compound, system, functional, remark, result
an interstitial H2 molecule in amorphous In-Ga oxide (In:Ga = 1:5), mean over sites beside voids, HISS + transition-state theory with r²SCAN prefactors, a learned potential made the glass; not checked against measurements, "log10 of the hop frequency (s⁻¹) of H2 over its lowest migration barrier at 100 °C, q = 0 -1.3; log10 of the hop frequency (s⁻¹) of H2 over its lowest migration barrier at 250 °C, q = 0 2.6; log10 of the hop frequency (s⁻¹) of H2 over its lowest migration barrier at 400 °C, q = 0 4.7"
an interstitial H2 molecule in amorphous In2O3, mean over sites beside voids, DD-PBE0 + transition-state theory with r²SCAN prefactors, a learned potential made the glass; not checked against measurements, log10 of the lowest-barrier reaction rate (per second) from H2 to metal-bound H and hydroxyl at 100 °C in charge state 0 7.9; log10 of the lowest-barrier reaction rate (per second) from H2 to metal-bound H and hydroxyl at 250 °C in charge state 0 9.1; log10 of the lowest-barrier reaction rate (per second) from H2 to metal-bound H and hydroxyl at 400 °C in charge state 0 9.7